First-principles data

Compound  Space group  Case  Functional  Remark  Result
Cs₂KHSe₂O₈  C2/m  -  MACE-MPA-0 (machine-learned potential)  doubtful: the cell and its end members may not have kept one structure  ΔH_mix relative to Cs₃HSe₂O₈ (C2/m) and K₃HSe₂O₈ (C2/m) 5.046 meV per atom
ZrAuGa (11-20) surface  P6₃mc  6.5 Å thin film  PET-OMat-S (machine-learned potential)  -  specific surface energy 1.54 J m-2
Sn₅Ge₂Si₃  Imm2  neutral germanium-site vacancy (V_Ge) (site 1 of 2), vs. pure elements, 30 atoms/cell  HSE06  doubtful: it includes the strain energy of another functional's geometry  formation enthalpy 0.86 eV
Ca₂SnO₄  Pbam  tantalum-on-tin substitution (Ta_Sn), 1/4 substitution  r2SCAN  -  length of lattice vector a 5.726 angstrom; unit-cell edge length b 9.700 angstrom; c 3.298 angstrom; average bond length at the dopant site (6 nearest neighbors) 2.025 angstrom; per-atom volume change ΔV/V0 0.502 %
Y₄CuZn₂Ga  R-3m  -  MACE-MPA-0 (machine-learned potential)  -  bulk modulus K 64 GPa
Bi₂Ge₃O₉  P6₃/m  beryllium-on-bismuth substitution (Be_Bi), 1/4 substitution  HSE06  doubtful  net spin magnetic moment per cell 0.500 μB; maximum site-projected spin moment 0.066 μB
Ba₂CN₂Br₂  C2/m  -  HSE06  -  electron band mass 0.43 m0
V₄InAlC₂  P-6m2  neutral antisite indium on the aluminum sublattice (In_Al), vs. pure elements, 32 atoms/cell  HSE06  doubtful: it includes the strain energy of another functional's geometry  formation enthalpy 0.68 eV
Rh₃Sn (1 0 0) surface  I4/mmm  5.9 Å thin film  r2SCAN+rVV10  -  vacuum work function 4.78 eV
Cd₇S₅Se₂  I-4m2  neutral native selenium interstitial (Seᵢ), vs. pure elements, 28 atoms/cell  GAM  doubtful: it includes the strain energy of another functional's geometry  formation enthalpy 2.48 eV
Ta3Mo5  Im-3m  neutral H interstitial, 32-atom cell  r2SCAN  -  near-Fermi-level density of states (DOS, window half-width ≈ 0.4 eV) 0.527 states/eV per atom
alpha′-Ag3In  Pm-3m  (111) surface, 9.6 Å film  PET-MAD-S 1.6 (machine-learned potential)  -  specific surface energy 0.71 J m-2
TiCu2Ge  P4/mmm  -  PBEsol  -  near-Fermi-level density of states (DOS, window half-width ≈ 0.4 eV) 0.591 states/eV per atom; Voigt–Reuss–Hill shear modulus 64.32 GPa; VRH Young's modulus 168.6 GPa; second-order elastic constant C11 213.8 GPa; second-order elastic constant C12 139.0 GPa; second-order elastic constant C13 112.4 GPa
FeCo₂Pt (1 1 0) surface  P4mm  5.6 Å thin film  PBEsol  -  specific surface energy 2.66 J m-2
Ta₂RhC  R-3m  neutral tantalum-site vacancy (V_Ta), supercell size: 28 atoms  HSE06  -  near-Fermi-level density of states (DOS, window half-width ≈ 0.4 eV) 0.408 states/eV per atom
RbCu₂I₃ (0 0 1) surface  Pnma  16.6 Å thin film  PBEsol  -  electron affinity (EA) 3.03 eV
Ni₂VP₃ (0 1 0) surface  Pmc2₁  8.6 Å thin film  PBEsol  -  specific surface energy 2.13 J m-2
Hf3IrAl3Si2  P-62m  (10-10) surface, 5.7 Å film  PBEsol  -  specific surface energy 1.77 J m-2
In₄GaAlSb₆  Pmm2  cadmium-on-indium substitution (Cd_In) (site 2 of 4), 1/8 substitution  LDA  -  near-Fermi-level density of states (DOS, window half-width ≈ 0.4 eV) 0.440 states/eV per atom
InGaBP₃  Imm2  neutral antisite gallium on the phosphorus sublattice (Ga_P) (next to 2 B), supercell size: 30 atoms  r2SCAN  doubtful: the result may have an error that comes from the set-up or the analysis  average outward relaxation of the first-neighbor shell around the defect 0.168 angstrom
Lu₂ScAlO₆  R3  lead-on-scandium substitution (Pb_Sc), 1/4 substitution  BEEF-vdW  doubtful: it includes the strain energy of another functional's geometry  energy of substitution 7.60 eV
Pd₄AuCu (1 0 1) surface  P4/mmm  10.7 Å thin film  PBEsol  -  near-Fermi-level density of states (DOS, window half-width ≈ 0.2 eV) 1.360 states/eV per atom
Ti₃Ni₄  R-3  zirconium-on-nickel substitution (Zr_Ni) (8-fold site), Zr doping level: 6.25%  PBEsol+DMFT  -  largest paramagnetic-state d-shell local moment at long times 0.146 μB; maximum equal-time d-shell moment 1.643 μB
Ga₂SeS  P2/m  -  r2SCAN+D4  -  orientationally averaged effective hole mass (harmonic average) 0.385 m0